First-principles data

Q: What does DFT-r2SCAN give for Ba$_5$Sr$_2$O$_5$(O$_2$)$_2$ (I4/mmm, tetragonal)?
A: The static dielectric constant κ is 29.9.

Q: What does DFT-r2SCAN give for Ti$_{13}$Nb$_4$O$_4$N$_{15}$(0001) surface (P$\bar{3}$m1, trigonal)?
A: The specific surface energy is 0.04 J/m².

Q: What does DFT-r2SCAN give for TiCu$_4$Po$_4$ (P$\bar{4}$3m, cubic)?
A: The B$_0$ is 54 GPa.

Task: estimate the r²SCAN+DMFT at 600 K result for rock-salt MnN (Fm-3m) (double counting: following, kelvin: 600).
Answer: percentage of magnetic-ion-derived states at the poorer edge of the DMFT gap E$_g$, reported as 0 if E$_g$ is zero or set by a wide band 0.00 %

Q: What does r²SCAN+rVV10 give for Rb8Hg2Al5VTe16 (P-42m)?
A: The D$_{calc}$ is 5.04 g cm⁻³, the decomposition energy ΔE$_d$ (compound minus competing phases) is 44 meV atom⁻¹ and the cohesive energy E$_c$ is 3.08 eV atom⁻¹.

Q: What does DFT-r2SCAN give for BaTa$_8$C$_8$ (P$\bar{4}$2m, tetragonal)?
A: The calculated bandgap energy is 0.00 eV.

Q: What does r²SCAN+rVV10 give for NaAlGeSe$_4$ (I$\bar{4}$, tetragonal)?
A: The D$_{calc}$ is 3.83 g cm⁻³, the decomposition energy ΔE$_d$ (compound minus competing phases) is 24 meV atom⁻¹ and the cohesive energy E$_c$ is 3.63 eV atom⁻¹.

Task: estimate the DFT-PBEsol result for YRhZrRuTe$_2$ (R3m, rhombohedral).
Answer: shear modulus 57 GPa and tensile modulus 150 GPa

Q: What does r²SCAN+U give for AlTi$_{15}$O$_{32}$ (Cm, monoclinic) (remark: the magnetic order is undecided)?
A: The maximum on-site magnetic moment is 0.62 μ_B, the volume magnetization μ$_{0M}$ is 0.02 T and the energy of the lowest non-ferromagnetic order relative to the ferromagnetic state is 0.0 meV per magnetic atom.

Task: estimate the HSEsol result for Cd$_2$Nb$_2$O$_7$ (I$\bar{4}$2d, tetragonal).
Answer: calculated direct gap E$_g$^dir 3.99 eV, D$_{calc}$ 6.36 g cm⁻³ and decomposition energy ΔE$_d$ (compound minus competing phases) 15 meV atom⁻¹
When Cd2Nb2O7 (cubic, Fd-3m) is measured, the density is 6.28 g/cm³ (298 K).

Task: estimate the r²SCAN+rVV10 result for PtZnGe(211) surface (F$\bar{4}$3m, cubic).
Answer: specific surface energy 1.37 J/m²

Task: estimate the DFT-r2SCAN result for Pt$_8$Zn$_6$Te(001) surface (P4/mmm, tetragonal) (remark: on (001), next to Pt).
Answer: r2SCAN activation energy for H$_2$ dissociation from the gas phase 0.52 eV, r²SCAN transition state energy for dissociative chemisorption of H$_2$ 0.52 eV and r2SCAN dissociative adsorption energy of H$_2$ (adjacent fragments) -0.49 eV

Task: estimate the DFT-r2SCAN result for Cr$_2$B$_9$P$_{13}$ (P3m1, trigonal).
Answer: D$_{calc}$ 3.39 g cm⁻³, decomposition energy ΔE$_d$ (compound minus competing phases) 45 meV atom⁻¹ and cohesive energy E$_c$ 4.87 eV atom⁻¹

Task: estimate the DFT-r2SCAN result for NaMoN$_2$(11$\bar{2}$8) surface (P6$_3$/mmc, hexagonal).
Answer: specific surface energy 0.79 J/m²

Task: estimate the DFT-r2SCAN result for RbLaIr$_4$Si$_4$ (P4/mmm, tetragonal).
Answer: net spin moment 0.00 μB/atom

Task: estimate the DFT-r2SCAN result for CuNbS$_3$ (Pnma, orthorhombic).
Answer: net spin moment 0.00 μB/atom

Task: estimate the the study of a defect (r²SCAN+rVV10, against HSE06's band edges) result for the point defect H$_\text{i}$ in LiCaAs (P$\bar{6}$2m, hexagonal).
Answer: ΔH$_f$ of the defect at E$_F$ = E$_{VBM}$ + E$_g$/2 in its most favorable growth limit 1.21 eV

Task: estimate the r²SCAN+rVV10 result for Li$_3$TlTiSe$_4$ (Pnma, orthorhombic).
Answer: D$_{calc}$ 4.23 g cm⁻³, decomposition energy ΔE$_d$ (compound minus competing phases) 38 meV atom⁻¹ and cohesive energy E$_c$ 3.73 eV atom⁻¹

Task: estimate the r²SCAN+rVV10 result for K$_3$SbSe$_3$S (R3c, rhombohedral).
Answer: net spin moment 0.00 μB/atom

Q: What does DFT-r2SCAN give for 6H-AlN (P63mc)?
A: The ΔH$_f$ is -1.61 eV atom⁻¹.
In the lab, AlN (hexagonal, P63mc) shows a formation enthalpy of -318 kJ/mol (298 K).

Task: estimate the DFT-HSE06 result for CuZnGaO$_2$(SO$_4$) (Cc, monoclinic).
Answer: calculated bandgap energy 3.02 eV

Q: What does DFT-r2SCAN give for Sr$_3$LuScO$_6$ (C2, monoclinic)?
A: The net spin moment is 0.00 μB/atom.

Q: What does DFT-r2SCAN give for Ba35GdGe16O4 (P4/m)?
A: The volume is 35.9 Å^3/atom.

Task: estimate the DFT-r2SCAN result for CoGa2Al (Cmmm).
Answer: ΔH$_f$ -0.21 eV atom⁻¹

Q: What does DFT-r2SCAN give for Tc$_3$Co (P6$_3$/mmc, hexagonal)?
A: The ΔH$_f$ is 0.00 eV atom⁻¹.

Q: What does HSEsol give for Mg$_7$Be$_{15}$In$_2$Te$_{24}$ (P1, triclinic) (no spin)?
A: The volume is 25.8 Å^3/atom.

Task: estimate the r²SCAN+rVV10 result for Ru$_4$ZnGa$_2$Sn (P4/mmm, tetragonal).
Answer: shear modulus 99 GPa and tensile modulus 257 GPa

Task: estimate the DFT-r2SCAN result for TaW$_2$B$_3$ (Cmcm, orthorhombic).
Answer: B$_0$ 338 GPa

Q: What does DFT-r2SCAN give for La5O4Se2F2 (R-3m)?
A: The net spin moment is 0.00 μB/atom.

Task: estimate the DFT-r2SCAN result for Sr$_2$Nb$_4$O$_7$ (I4/mmm, tetragonal).
Answer: shear modulus 96 GPa and tensile modulus 244 GPa

Q: What does DFT-r2SCAN give for RbLi5Nb6O12 (P-3)?
A: The ΔH$_f$ is -2.49 eV atom⁻¹.

Task: estimate the DFT-r2SCAN result for half-Heusler NbIrGe.
Answer: net spin moment 0.00 μB/atom